Simulation summary

Q: What does r2SCAN+rVV10 give for the tetragonal lanthanum oxybromide (001)/rhombohedral germanium telluride (11-20) interface, lattice match 2?
A: The work of interfacial separation is 0.200 J/m^2, the closest atomic contact across the interface is 3.50 angstrom and the interface dipole Δ is -0.177 eV.

Task: estimate the r2SCAN+rVV10 result for the cubic cesium chloride (110)/cubic lanthanum oxide (110) interface.
Answer: work of interfacial separation 0.763 J/m^2, closest atomic contact across the interface 2.92 angstrom and interface dipole Δ 0.327 eV

Q: What does r2SCAN+rVV10 give for the tetragonal tungsten trioxide (001)/monoclinic neodymium niobate (010) interface?
A: The work of interfacial separation is 0.549 J/m^2, the closest atomic contact across the interface is 2.49 angstrom and the interface dipole Δ is -0.925 eV.

Q: What does r2SCAN+rVV10 give for the hexagonal Pm (0001)/cubic NdCd (111) interface?
A: The work of interfacial separation is 2.01 J/m^2, the closest atomic contact across the interface is 3.03 angstrom and the contact potential difference Φ(Pm) − Φ(NdCd) is -0.343 eV.